crystal	functional	remark	log10 of the upper limit to the rate constant in s⁻¹ at 300 °C in 100 Pa of N2
gas-phase reaction CF3CHCHC(CF3)O → CF3CHCHCO + CF3	a collision-limit estimate on ωB97M-V//PBE0-D3(BJ) with Lindemann falloff	not checked against measurements	-9.6